Rb2AuAgSe2 [C2/m] was studied in MS2 (remark: doubtful: it includes the strain energy of another functional's geometry), where its heat of formation equals -0.7 eV per atom.